{"compound": "monoclinic gallia", "system": "K dopant on a Ga site (K(Ga)), charge state -2, on the octahedral gallium site", "method": "DFT-HSE06", "K–O distance (6th nearest O atom) [angstrom]": 2.45, "bond-stretching force constant k between K and its 6th closest O atom [eV/Å²]": 3.3}